First-principles data

## zinc-blende gallium arsenide (F-43m, cubic)
PBEsol results
calculated lowest direct band-gap energy E_dir: 0.416 eV
lab value: band gap = 1.43 eV (bulk)

## SbSe2S3F (P1, triclinic), on the lattice of AsSe2S3F
PET-MAD-S 1.6+D3(BJ) (machine-learned potential) results
lowest optical-branch frequency at the BZ center (negative for an imaginary mode): 30.72 cm^-1

## intermetallic PdCuZn (I4mm, tetragonal)
r2SCAN-L results
E_form: -0.3 eV per atom

## intermetallic Mg6La4CuAg (Fmm2, orthorhombic)
r²SCAN results
V/N: 27 Å³/atom

## bismuth yttrium fluoride (BiYF6) (Fm-3m, cubic)
GAM results
effective mass of electrons: 0.97 m_0

## magnesium scandium gallium oxide (MgScGaO4) (Imma, orthorhombic)
LDA results
effective mass of electrons: 0.40 m_0

## Sn4S3Se (Pmmm)
LDA results
E_form: -0.5 eV per atom

## strontium aluminum niobate (I4/m, tetragonal)
PBEsol results
ε(0): 27
lab value: SrAl0.5Nb0.5O3 (alloy, Fm-3m): static permittivity = 31 (ceramic, microwave frequency, sintered at 1600 C for 24 h)